- Ni at the Σ5(001) twist GB in fcc Rh, solute coverage of 1.38 nm⁻²: RPBE (remark: the same calculation in r2SCAN missed its lab check) segregation energy from its most stable site in bulk Rh (negative if bound) (most stable site) -0.15 eV
- (La, W)-codoped t-Hf<sub>0.5</sub>Zr<sub>0.5</sub>O<sub>2</sub> (P42/nmc) with dopants on 6.25% and 3.12% of cation sites, respectively, zero stress, one Zr<sub>15</sub>Hf<sub>14</sub>La<sub>2</sub>WO<sub>64</sub> special quasirandom structure (SQS): LDA (remark: not checked against measurements) calculated band gap (counting any defect levels) 2.98 eV